First-principles data

Formula	System	Theory	Remark	Result
elementary step MoOCl3* → MoCl3* + O* on Cl-covered Mo(110) with 8.0 preadsorbed Cl atoms per nm²	cell cross-section 1.12 nm^2	rev-vdW-DF2	this method missed its lab check on clean surfaces' barriers; the layer rearranges into a higher form than its reference, and a lower one may exist	forward barrier Ea,fwd, referenced to the adsorbed reactant 0.85 eV; transition-state energy referenced to the vapor-phase reactant -0.15 eV; ETS(covered) − ETS(clean), both relative to the gas phase 4.64 eV
decomposition of CH3CH2OH* to CH2CH2OH* + H* over Rh(111) in the presence of coadsorbed cyclopentadienyl (Cp) at 1.9 nm⁻²	cell cross-section 1.57 nm^2	RPBE//rev-vdW-DF2	the reactant is unbound in this method, so this means little	forward barrier Ea,fwd, referenced to the adsorbed reactant 1.03 eV
the reaction Ru(dmpd)2* → Ru(dmpd)* + dmpd* on Ru(0001) precovered with 1.3 dmpd per nm²	1.59 nm² cell, dmpd: 2,4-dimethylpentadienyl	rev-vdW-DF2	this method missed its lab check on clean surfaces' barriers; the saddle is mainly another motion than the bond's breaking	forward barrier Ea,fwd, referenced to the adsorbed reactant 1.11 eV
elementary reaction AlH2(Cp)* → AlH(Cp)* + H* at the Al/Ru-terminated (110) face of RuAl	-	r2SCAN+rVV10//rev-vdW-DF2	the same calculation in rev-vdW-DF2 missed its lab check; an adsorbate's ring lies on the surface, and has nearly left its metal; the slab's lower magnetic state isn't used; the top lies below the separated reactants or products	forward barrier Ea,fwd, referenced to the adsorbed reactant 0.03 eV